Simulation summary

## cubic Mo3Si (Pm-3n), Cr3Si prototype, fully relaxed shear in the (011)[100] slip system
r²SCAN results
true stress in shear at 1.4% strain: 1.67 GPa
true stress in shear at 3.5% strain: 4.18 GPa
true stress in shear at 7% strain: 8.29 GPa
true stress in shear at 10.5% strain: 12.2 GPa
true stress in shear at 14% strain: 15.8 GPa
true stress in shear at 17.5% strain: 18.9 GPa

## ZrC (Fm-3m), in shear on (111) along [11-2], other stresses relaxed
PBEsol results
true stress in shear at 1.4% strain: 2.52 GPa
true stress in shear at 3.5% strain: 6.37 GPa
true stress in shear at 7% strain: 12.8 GPa
true stress in shear at 10.5% strain: 19.2 GPa
true stress in shear at 14% strain: 25.2 GPa